Simulation summary

Task: estimate the r²SCAN result for a Si DB (N_3 back-bonds) with added F, Si₃N₄ on polar Al₀.₂₅Ga₀.₇₅N, near-interface (1.0 Å into amorphous Si₃N₄ from interface 2 (N face, (0001̄), of Al₀.₂₅Ga₀.₇₅N)) (remark: one site in one model; shallow levels aren't counted; a lower structure may be missing; the carrier is trapped on other atoms nearby).
Answer: stable charge state at the VBM of Al₀.₂₅Ga₀.₇₅N 1 e and lowest-energy charge state with the Fermi level at the Al₀.₂₅Ga₀.₇₅N CBM 0.00 e

Task: estimate the TASK result for a gallium dangling bond back-bonded to three N atoms with an O atom added, near the interface of Al₂O₃ on Al₀.₂₅Ga₀.₇₅N(0001) (d = 0.8 Å into Al₀.₂₅Ga₀.₇₅N, interface 1: Ga-polar Al₀.₂₅Ga₀.₇₅N(0001)/Al₂O₃) (remark: one site in one model; shallow levels aren't counted; a lower structure may be missing; the passivant also bonds to other atoms).
Answer: stable charge state at the VBM of Al₀.₂₅Ga₀.₇₅N 1 e and lowest-energy charge state with the Fermi level at the Al₀.₂₅Ga₀.₇₅N CBM -1 e

Q: What does HISS give for V_Al near the SiO₂/Al₀.₂₅Ga₀.₇₅N interface on the polar faces of Al₀.₂₅Ga₀.₇₅N (3.9-Å depth in Al₀.₂₅Ga₀.₇₅N relative to interface 2, (0001̄) (N-polar) Al₀.₂₅Ga₀.₇₅N face adjoining SiO₂, bonded to 4 N atoms) (remark: one site in one model; shallow levels aren't counted; the defect moves or rebonds away from this site; a broken-symmetry spin state)?
A: The stable charge state at the VBM of Al₀.₂₅Ga₀.₇₅N is 4 e and the lowest-energy charge state with the Fermi level at the Al₀.₂₅Ga₀.₇₅N CBM is -3 e.